We ran r2SCAN on rescaled PBEsol geometries on decohesion at a (0001) layer of beryllium atoms substituting for cobalt in hexagonal cobalt (space group P6_3/mmc) (Γ_Be = 4.78 nm⁻² (1 per 4 primitive 2D cells), cell charge q = 0, cleaved between atomic planes spaced by 1.98 Å) (remark: the same calculation in PBEsol missed its lab check) and found that its change in the relaxed work of separation per Be atom (its segregation energy from the crystal to the new surface, negative if it embrittles) is -0.09 eV and its relative change in the relaxed work of separation (from the pure crystal's) is -1.6 %.